First-principles data

Task: estimate the r2SCAN+rVV10 result for a gain peak (mostly the bend of NH bonded to Hf and Si) in the infrared difference spectrum (after less before, reacting groups only, field normal to the surface, 20 cm-1 line width) of the step N-H* + HfCl4 → N-HfCl3* + HCl on α-cristobalite SiO2(101) with 4.9 NH2 per nm² (1.6 nm² cell) (remark: such values missed their lab check in r2SCAN+rVV10; one of several forms of this termination; the product may have lower forms).
Answer: harmonic vibrational wavenumber ν̃ 1121 cm⁻¹

Q: What does rev-vdW-DF2 give for the band of the umbrella of CH3 bonded to Si (one mode per cell) at the reacting site after the step SiH3CH3(g) → SiH2CH3* + H* (at an adatom and the nearest rest atom (bare Si and bare Si)) on clean Si(111)-2×2 with adatoms (cell area 1.5 nm²) (remark: the product may have lower forms)?
A: The harmonic vibrational wavenumber ν̃ is 1232 cm⁻¹.

Q: What does DFT (PBEsol) give for the band of the Ge-H stretch of GeH bonded to three Ge (2 modes per cell) at the reacting site after the step GeH4(g) → GeH3* + H* (at two bonded surface atoms (bare Ge and bare Ge)) on Ge(110) covered with hydrogen except at the reacting site (cell area 1.4 nm²) (remark: the product may have lower forms)?
A: The intensity-weighted harmonic frequency ΣI_iω_i/ΣI_i is 1980 cm⁻¹.

Task: estimate the PBEsol at r2SCAN's lattice result for Cl on O's site next to interstitial H in monoclinic ZrO2 (space group P21/c) (charge 0, at a 3-fold site of O, C1 symmetry, local vibrational mode: the 3rd highest of 3).
Answer: harmonic mode frequency ω (72-site supercell, Brillouin zone sampled at one point) 849 cm⁻¹

Q: What does r2SCAN+rVV10 give for the band of the Si-O stretch of O bonded to two In and Si (one mode per cell) at the reacting site after the step O-H* + SiMe3(NMe2) → O-SiMe3* + HNMe2 on hydroxylated (111) surface of bixbyite In2O3 with a bridging OH density of 3.4 nm⁻² (cell area 1.8 nm²) (remark: such values missed their lab check in r2SCAN+rVV10; noisy force constants; the product may have lower forms)?
A: The harmonic vibrational wavenumber ν̃ is 934 cm⁻¹ and the ω_harm (D in place of H) is 920 cm⁻¹.

Task: estimate the DFT (r2SCAN) result for the H_{i} defect in wurtzite GaN (charge +1, C3v symmetry, local vibrational mode: the 2nd highest of 2, mostly of atoms other than the defect's H, 2-fold degenerate, in a phonon gap) (remark: its lab check passed, but had no case like this).
Answer: ω_harm 493 cm⁻¹ and wavenumber ν̃ in the harmonic approximation from the smaller displacement set of the XC functional comparison 505 cm⁻¹

Q: What does rev-vdW-DF2 give for the band of the antisymmetric Si-N stretch of NH bonded to two Si (mixed with the bend of NH bonded to two Si; one mode per cell) on amorphous Si3N4 with 4.3 F and 4.3 NH per nm² (cell area 1.2 nm²) (remark: such values missed their lab check in r2SCAN+rVV10; one small patch, and a learned potential made the glass)?
A: The harmonic vibrational wavenumber ν̃ is 934 cm⁻¹.

Task: estimate the r2SCAN+rVV10 result for a gain peak (mostly the antisymmetric deformation of CH3 bonded to Si) in the infrared difference spectrum (after less before, reacting groups only, field normal to the surface, 20 cm-1 line width) of the step O-H* + SiMe3(NMe2) → O-SiMe3* + HNMe2 on hydroxylated monoclinic HfO2(001), with 7.6 bridging OH per nm² (1.1 nm² cell) (remark: such values missed their lab check in r2SCAN+rVV10; the product may have lower forms).
Answer: harmonic vibrational wavenumber ν̃ 1465 cm⁻¹

Q: What does DFT (PBEsol) give for the band of the rock of CH3 bonded to Si (the highest in wavenumber of 3 such; one mode per cell) at the reacting site after the step SiMe3(NMe2) → SiMe3* + NMe2* on bare AlN(10-10) (cell area 0.9 nm²) (remark: the product may have lower forms)?
A: The harmonic vibrational wavenumber ν̃ is 843 cm⁻¹.